Calculated properties

polar o-Hf₀.₅Zr₀.₅O₂ co-doped with cation-site Ga (3.12%) and anion-site F (1.56%), zero stress, one Zr₁₆Hf₁₅GaO₆₃F special quasirandom structure (SQS); r²SCAN; orientationally averaged static dielectric constant, clamped cell: 23.6; long-axis (a) static dielectric constant, strain-clamped: 20.6; ε22^S (static): 25.4; κ along the polar axis c (static, fixed strain): 24.9
Zr-site co-substituted BaZrO₃ perovskite (1 Zn + 2 Nb, 8-f.u. cell), lowest-energy arrangement among those sampled, no residual stress, space group P4/m, pseudocubic axes a ≤ b ≤ c, single domain, 0 K, constant-strain conditions; GGA-PBEsol (remark: the same calculation in r2SCAN+rVV10 missed its lab check); average static permittivity ⟨εs⟩: 81.5; static dielectric constant along a: 72.1; εb(0): 86.2; zero-frequency relative permittivity for E ∥ c: 86.2
monoclinic (P21/c) HfO₂ where La occupies 6.25% of the cation sites and H occupies 3.12% of the anion sites, zero stress, one Hf₃₀La₂O₆₂H₂ special quasirandom structure (SQS); r2SCAN+rVV10; orientationally averaged static dielectric constant, clamped cell: 18.0; lowest principal static κ at fixed strain: 15.0; median principal value of the static relative permittivity tensor, constant strain: 18.8; largest principal static relative permittivity ε^S: 20.2
polar orthorhombic (Pca21) Hf0.25Zr0.75O2 with Ga on 6.25% of the cation sites and compensating vacancies on 1.56% of the O sites, stress-free, one quasi-random Zr23Hf7Ga2O63 cell; LDA; orientationally averaged static dielectric constant, clamped cell: 26.9; long-axis (a) static dielectric constant, strain-clamped: 21.0; ε22^S (static): 26.8; κ along the polar axis c (static, fixed strain): 32.8
vacancy-compensated Mg-doped Hf₀.₂₅Zr₀.₇₅O₂ (monoclinic, P21/c) with 3.12% Mg on cation sites and 1.56% vacancies on O sites, zero stress, one Zr₂₄Hf₇MgO₆₃ special quasirandom structure (SQS); HSE06; orientationally averaged static dielectric constant, clamped cell: 18.5; lowest principal static κ at fixed strain: 15.7; median principal value of the static relative permittivity tensor, constant strain: 19.2; largest principal static relative permittivity ε^S: 20.6
Pca2₁ ZrO₂ with 6.25% Sn on the cation sites, film orientation (111), +2% biaxial strain, Zr₃₀Sn₂O₆₄ simulation cell, one quasi-random structure; r²SCAN (remark: not checked against measurements); orientationally averaged static dielectric constant, clamped cell: 28.2; low-frequency dielectric constant along the growth direction at constant strain: 27.2; mean optical dielectric constant: 4.97; long-axis (a) static dielectric constant, strain-clamped: 20.9; ε22^S (static): 30.7; κ along the polar axis c (static, fixed strain): 33.0
rutile-structured TiO₂ with Ti-site co-substitution of 2 Ga and 1 W per 16-f.u. supercell, energetically lowest arrangement found, zero-stress geometry, Fmm2, a_rutile ≤ b_rutile, monodomain at 0 K, strain-clamped; LDA (remark: the same calculation in r2SCAN+rVV10 missed its lab check; functionals disagree over twofold along one direction; undoped rutile TiO2 comes out much too soft); average static permittivity ⟨εs⟩: 172; static dielectric constant along a: 154; εb(0): 154; zero-frequency relative permittivity for E ∥ c: 207
polar orthorhombic (Pca21) Hf0.5Zr0.5O2 with Sr on 3.12% of the cation sites, compensating vacancies on 1.56% of the O sites and uncompensated vacancies on 1.56% of the O sites, stress-free, one quasi-random Zr16Hf15SrO62 cell; r²SCAN (remark: not checked against measurements); orientationally averaged static dielectric constant, clamped cell: 25.1; mean optical dielectric constant: 5.00; long-axis (a) static dielectric constant, strain-clamped: 22.7; ε22^S (static): 26.3; κ along the polar axis c (static, fixed strain): 26.4
perovskite-type BaTiO₃ in which lanthanum replaces 2 of the barium atoms and gallium replaces 2 of the titanium atoms in 8 formula units, one SQS cell, no residual stress, Cm, pseudocubic axes a ≤ b ≤ c, single domain, 0 K, strain held fixed; r2SCAN+rVV10 with PBEsol's Born charges and ε∞ (remark: this method missed its lab check; the cell is polar, so this may be a frozen ferroelectric's response); average static permittivity ⟨εs⟩: 117; static dielectric constant along a: 225; εb(0): 63.8; zero-frequency relative permittivity for E ∥ c: 63.8